Computed values

Calculations on ordered PbS0.25Se0.25Te0.5 (Pm) with DFT (r2SCAN) (remark: doubtful) yield a hole conductivity effective mass (directional harmonic mean) of 0.305 m₀.
With PBE+U, we obtain for Cs2CaV4O12 (P4/mmm) a hole conductivity effective mass (directional harmonic mean) of 2.604 m₀.
Calculations on ordered Hf0.75Ti0.25S2 (P-4m2) (in the unit cell of Hf3ZrS8) with vdW-DF-C09 yield a hole conductivity effective mass (directional harmonic mean) of 0.298 m₀.
Calculations on WSSe (P-3m1) (+1% uniaxial strain along [11-20]) with GFN1-xTB (tight binding) yield a hole conductivity effective mass (directional harmonic mean) of 0.708 m₀, a strain-induced change in total energy of 1.009 meV per atom and a σ (uniaxial, tension positive) of 1.777 GPa.
Calculations on WMoSe2Te2 (P3m1) (+2.25% shear strain between [11-20] and [0001]) with PBE+D3(BJ) yield a hole conductivity effective mass (directional harmonic mean) of 1.047 m₀, a strain-induced change in total energy of 0.936 meV per atom and a shear stress of 0.604 GPa.
Calculations on ordered AgTa0.5Nb0.5O3 (R-3) (uniaxial ε_[0001] = +2%, ε_⊥ = 0) with optB88-vdW yield a hole conductivity effective mass (directional harmonic mean) of 1.698 m₀.
With DFT (LDA), we obtain for NaCuTaNbO6 (R3) (remark: doubtful) a hole conductivity effective mass (directional harmonic mean) of 3.492 m₀.
With DFT (LDA), we obtain for bulk Janus 3R-MoSSe a hole conductivity effective mass (directional harmonic mean) of 0.762 m₀.
Calculations on MgHgZn2Te4 (P-4m2) (-0.75% uniaxial strain along [100]) with DFT (r2SCAN) yield a hole conductivity effective mass (directional harmonic mean) of 0.241 m₀, a strain-induced change in total energy of 0.289 meV per atom and a σ (uniaxial, tension positive) of -0.391 GPa.
Calculations on SnSi5C4Ge2 (R3) with DFT-PBEsol yield a hole conductivity effective mass (directional harmonic mean) of 0.401 m₀.
With PBE+U, we obtain for TiO2 (Fd-3m) (+1.2% equibiaxial strain in (001)) (remark: doubtful) a hole conductivity effective mass (directional harmonic mean) of 1.429 m₀. Experimentally, unstrained TiO2 (anatase, I41/amd) has a hole mass of 0.8 m_e (298 K).
With DFT-PBEsol, we obtain for SrZrO3 (Imma) a hole conductivity effective mass (directional harmonic mean) of 1.191 m₀.
With MS2, we obtain for CuGaAsCl (I2_12_12_1) (pressurized to 8 GPa) a hole conductivity effective mass (directional harmonic mean) of 0.420 m₀.
With DFT-PBEsol, we obtain for CuY3S3TeSe (P-6) (remark: doubtful) a hole conductivity effective mass (directional harmonic mean) of 0.790 m₀.
With DFT-PBEsol, we obtain for ordered Cd0.75Zn0.25Se0.25Te0.75 (R3m) (pressurized to 0.5 GPa) a hole conductivity effective mass (directional harmonic mean) of 0.144 m₀.
With DFT-PBEsol, we obtain for NaBaZrBiO6 (F-43m) (remark: doubtful) a hole conductivity effective mass (directional harmonic mean) of 1.440 m₀.